Task: estimate the PBE0@PBE result for ordered Mg0.5Cd0.5S (R-3m).
Answer: calculated smallest direct gap 3.207 eV

Q: What does PBEsol+SOC give for a two-dimensional structure of InAlO3 (indium aluminum oxide) (at the lattice parameters of GaAlO3)?
A: The calculated smallest direct gap is 1.568 eV.

Task: estimate the DFT (LDA) result for ordered Ge0.25Si0.75 (Cm) ([100] axis strained by +1%, remaining dimensions unchanged).
Answer: calculated smallest direct gap 0.583 eV

Task: estimate the PBEsol0 result for Au8O3S (P-42m).
Answer: calculated smallest direct gap 2.326 eV

Task: estimate the TASK result for niningerite (magnesium monosulfide).
Answer: calculated smallest direct gap 6.539 eV

Task: estimate the HSE06@PBE result for WSeTe (P-6m2).
Answer: calculated smallest direct gap 1.250 eV

Q: What does HSE06@PBE give for Pb3S2Se (I4/mmm) (+1.5% axial strain in the [001] direction)?
A: The calculated smallest direct gap is 0.755 eV.

Task: estimate the HSE06@PBE result for SnGeSi2O8 (P3) (under an applied pressure of 4 GPa).
Answer: calculated smallest direct gap 5.011 eV

Q: What does GW (G₀W₀@PBEsol) give for sphalerite zinc telluride?
A: The calculated smallest direct gap is 2.216 eV.
In the lab, it shows a band gap of 2.2 eV (cubic, 298 K).

Task: estimate the DFT-PBE result for Ba2GaTaO6 (barium gallium tantalum oxide) (P4/mmm).
Answer: calculated smallest direct gap 1.776 eV

Task: estimate the AM05 result for Ge2Si (C2/m) (+1% (001) biaxial strain).
Answer: calculated smallest direct gap 0.777 eV

Task: estimate the PBE0@PBE result for HfZrS3Se (P3m1).
Answer: calculated smallest direct gap 2.789 eV

Task: estimate the DFT (r2SCAN) result for Zn2InAl3O8 (zinc indium aluminum oxide) (R-3m) (under an applied pressure of 4 GPa).
Answer: calculated smallest direct gap 3.724 eV

Q: What does HSE03 give for a two-dimensional structure of molybdenum(VI) sulfide?
A: The calculated smallest direct gap is 1.989 eV.

Q: What does DFT (LDA) give for ordered Sn0.25Si0.75O2 (P2/m) (+1.5% axial strain in the [001] direction)?
A: The calculated smallest direct gap is 2.897 eV.

Q: What does HSE03 give for ordered Ge0.5Si0.5O2 (Cmmm) (+1% (001) biaxial strain)?
A: The calculated smallest direct gap is 4.537 eV.

Task: estimate the GFN1-xTB (tight binding) result for SnC7 (tin carbide) (P-43m) (at the lattice parameters of GeC7).
Answer: calculated smallest direct gap 2.852 eV

Q: What does DFT (LDA) give for Sn2Zn2S3Se (P3m1)?
A: The calculated smallest direct gap is 1.141 eV.

Q: What does DFT (r2SCAN) give for ordered AlAs0.25Sb0.75 (R3m)?
A: The calculated smallest direct gap is 0.839 eV.

Q: What does mBJ give for ScAl3O6 (scandium aluminum oxide) (Cm)?
A: The calculated smallest direct gap is 5.593 eV.

Q: What does hybrid DFT (HSE06) give for Al4PAsSb2 (P3m1) (at the lattice parameters of Ga4PAsSb2)?
A: The calculated smallest direct gap is 0.930 eV.

Q: What does GLLB-SC give for GaAl5P6 (gallium aluminum phosphide) (Cm) (+1% (100) biaxial strain)?
A: The calculated smallest direct gap is 2.992 eV.

Q: What does PBE0@PBE give for Pb2CdBr6 (P3m1)?
A: The calculated smallest direct gap is 3.849 eV.

Q: What does hybrid DFT (HSE06) give for bismuth trisulfide (Pnma) (-2% axial strain in the [010] direction)?
A: The calculated smallest direct gap is 1.927 eV.
In the lab, Bi2S3 (Pnma) shows a smallest direct gap of 1.7 eV (electrodeposited film).